[HSE06 on r2SCAN geometries] amorphous In-Ga-Zn oxide (In:Ga:Zn = 2:1:2), Zn atom (with a share of the trapped electrons; neighbours O at 1.91 and 1.97 Å; nearest metal Ga at 2.49 Å; 1.5 Å from the defect) at an O vacancy (charge 0; the missing O was bonded to 2 In, 1 Ga and 1 Zn; nearest metals Zn at 1.5 Å, Ga at 1.6 Å, In at 2.7 Å, In at 2.7 Å and Zn at 3.2 Å) (remark: such values missed their lab check; a learned potential made the glass): quadrupole coupling C_Q of ⁶⁷Zn = 44.3 MHz, field-gradient asymmetry η = 0.55
[r2SCAN] amorphous In-Ga-Zn oxide (In:Ga:Zn = 1:3:2), Zn atom (bonded to 3 O; to 4 O without the defect; 2.06 Å from the defect) at an O vacancy (charge 0; the missing O was bonded to 1 In, 2 Ga and 1 Zn; nearest metals In at 1.6 Å, Ga at 2.0 Å, Zn at 2.1 Å, Ga at 2.2 Å and Zn at 3.6 Å) (remark: such values missed their lab check; a learned potential made the glass): quadrupole coupling C_Q of ⁶⁷Zn = 28.8 MHz, field-gradient asymmetry η = 0.58